{"formula": "ScI3 adsorbate on the Al3Sc(111) slab with mixed Al–Sc termination and a pre-existing H adlayer of 10.3 atoms/nm²", "case": "supercell area of 1.16 nm²", "xc": "rev-vdW-DF2", "nearest-neighbour Sc_ads–Al_surf distance [angstrom]": 2.92, "nearest-neighbour I_ads–Sc_surf distance [angstrom]": 3.03, "maximum Sc–I bond distance in the adsorbate [angstrom]": 2.81}